Calculated properties

r2SCAN predicts that Sc3AlB4O12 (No. 155) has a net magnetic moment μ of 0.0 μ_B/atom.

r²SCAN+rVV10 gives Pd3Cs2S4 (No. 69) a net magnetic moment μ of 0.0 μ_B/atom.

r2SCAN predicts that KNiCrF6 (F-43m) has a net magnetic moment μ of 0.6 μ_B/atom.

r2SCAN predicts that RbLiCu2S3 (Ama2) has a net magnetic moment μ of 0.0 μ_B/atom.